{"compound": "IrTaS4", "space_group": "Pmn21, orthorhombic", "method": "r²SCAN+rVV10", "energy above hull [meV/atom]": 0.0, "cohesive energy [eV/atom]": 5.63, "density [g/cm³]": 7.17, "formation energy with spin-orbit coupling [eV/atom]": -0.922}